Within DFT (r2SCAN), In3GaN2Sb2 in Pm is found to have a density of electronic states g(E) within roughly 0.2 eV on either side of the Fermi level of 0.214 states/eV per atom.
Ca4ZnO5 in I4 was studied in AM05, where its electron effective mass m* equals 0.40 m_0.
Nb4P5 in I4/m was studied in MACE-MPA-0 (machine-learned potential), where its V/N equals 16.7 Å3/atom.
C10H12P2 in P-1 was studied in PET-OMat-S+D3(BJ) (machine-learned potential) (remark: doubtful: it relaxed to a cell whose proportions differ from the given one's by over 8%), where its V/N equals 10.1 Å3/atom.
C18H15IF3NO in P1 was studied in HSE06+D3(BJ), where its theoretical bandgap energy equals 4.45 eV.
Within hybrid DFT (HSE06), Hf3TiCu2 in Amm2 (remark: doubtful: it includes the strain energy of another functional's geometry) is found to have a formation energy of -0.11 eV/atom.
Within LAK, Ba2BiSbO6 in C2/m is found to have a theoretical bandgap energy of 2.61 eV.
Within r²SCAN-L, Ti4PAsSb2 in P2/m is found to have a theoretical bandgap energy of 0.00 eV.
ZrSnO4 in I4_1md was studied in DFT (r2SCAN), where its V/N equals 12.6 Å3/atom.
Within vdW-DF, ZnTiH6 in Fm-3m is found to have a V/N of 12.1 Å3/atom.
Within DFT (PBEsol), AgTlGeF6 in F-43m is found to have a theoretical bandgap energy of 2.86 eV.
Nb8Fe in I4/mmm was studied in PET-OMat-S (machine-learned potential), where its elastic stiffness constant C44 equals 15.99 GPa, its isotropic Poisson ratio (VRH) equals 0.423, its longitudinal wave velocity of the polycrystalline aggregate equals 5.075 km s⁻¹, its transverse elastic wave velocity in the polycrystal equals 1.849 km s⁻¹ and its elastic Debye temperature θ_D equals 240.9 K.
CoNiB2 in Pmc2_1 was studied in DFT-LDA, where its V/N equals 7.6 Å3/atom.
Sc2AsSb in R-3m was studied in DFT (PBEsol), where its formation energy equals -1.18 eV/atom.
Ti3Ta2NbGe4 in Amm2 (ε_biax = +2% in the (001) plane) was studied in SOGGA, where its density of electronic states g(E) within roughly 0.2 eV on either side of the Fermi level equals 0.376 states/eV per atom.
87R-silicon carbide in R3m (ε_biax = +1.6% in the (0001) plane) was studied in Tersoff (force field), where its ΔE vs. the undeformed cell equals 9.473 meV/atom and its mean in-plane stress (negative in compression) equals 8.904 GPa.
CrIr2 in C2/m was studied in DFT (PBEsol), where its formation energy equals -0.19 eV/atom.
PbGe2SeTe2 in I4/mmm was studied in B3LYP, where its theoretical E_g^dir equals 1.304 eV.
Within DFT (r2SCAN), InAl2N2As in P3m1 (with the lattice vectors of GaAl2N2As) is found to have a mean nearest-neighbour distance of 2.054 Å and an avg. 1NN shell distance (In site) of 2.237 Å.
ZrGeSeTe3 in Cmc2_1 was studied in r²SCAN+D3(BJ), where its formation energy equals -0.70 eV/atom.
NpRu2 in Fd-3m was studied in SOGGA11, where its net magnetization equals 0.84 Bohr magnetons per atom.
Al3N2As in Cmc2_1 was studied in DD-r²SCANH, where its theoretical E_g^dir equals 3.371 eV.
Within DFT (r2SCAN), Cd2Be4Se3Te3 in P3m1 is found to have a V/N of 23.7 Å3/atom.
Ge3Si3C4 in R3m (pressure: 4 GPa) was studied in r²SCAN+rVV10, where its lattice parameter a equals 2.890 Å, its unit cell dimension c equals 51.84 Å, its theoretical density equals 4.652 g cm⁻³, its mean nearest-neighbour distance equals 1.962 Å, its smallest first-neighbour distance of carbon equals 1.739 Å and its longest C bond length in the first coordination shell equals 1.966 Å.
Ru2VO6 in P-42_1m was studied in rMS-RPBEl, where its density of electronic states g(E) within roughly 0.4 eV on either side of the Fermi level equals 0.463 states/eV per atom.
WMoO6 in R3m (ε_biax = -1.5% in the (0001) plane) was studied in MS2, where its theoretical bandgap energy equals 2.19 eV.
Within vdW-DF2, Fe2CoPt in I4/mmm is found to have a formation energy of -0.07 eV/atom.
Within DFT (r2SCAN), KNaZn3O4 in Cm (ε_biax = +2.25% in the (001) plane) is found to have a theoretical E_g^dir of 1.724 eV.
Zr5SSe9 in P3m1 (-3% biaxial strain in the (0001) plane, other dimensions held) was studied in HSEsol, where its theoretical bandgap energy equals 0.42 eV.
SrCa3O12 in C2 was studied in DFT (PBEsol), where its theoretical E_g^dir equals 2.314 eV.
Within DFT (PBEsol), Au8Ag in I4/mmm (-1% uniaxial strain along [110]) is found to have a V/N of 17.0 Å3/atom.
MgSnCSe in Amm2 was studied in PBEsol+D3(BJ) (remark: doubtful: it includes the strain energy of another functional's geometry), where its ΔE relative to the I212121 configuration equals 35.82 meV/atom.